We ran r²SCAN on L12 InLa3 (Pm-3m, No. 221) and found that its formation energy is -0.4 eV per atom.

We ran r²SCAN on CrMo2W3 (Cmmm, No. 65) and found that its formation energy is 0.1 eV per atom.

When Co6ScTi5 (Immm, No. 71) is calculated with r²SCAN, the formation energy is -0.4 eV per atom.

We ran r²SCAN+rVV10 on C12H12N2O7 (P21212) and found that its formation energy is -0.5 eV per atom.

We ran r²SCAN on TlCu2O2(SeO4)2 (C2/m) and found that its formation energy is -0.6 eV per atom.

We ran r²SCAN+U on Fe2P2O7 (C2/m) and found that its formation energy is -2.1 eV per atom.

We ran r²SCAN+rVV10 on FrTe4Y (P4/nbm, No. 125) and found that its formation energy is -1.1 eV per atom.

We ran r²SCAN on IrIn5 (Pmma) and found that its formation energy is -0.2 eV per atom.

We ran r²SCAN on NiPdPt6 (P4/mmm) and found that its formation energy is -0.1 eV per atom.

When MoTi5 (P4/mmm, No. 123) is calculated with r²SCAN, the formation energy is 0.0 eV per atom.

We ran r²SCAN on CrGa2Ni9 (P4/mmm, No. 123) and found that its formation energy is -0.2 eV per atom.

When Cs2Po2Pt (Immm, No. 71) is calculated with r²SCAN+rVV10, the formation energy is -0.8 eV per atom.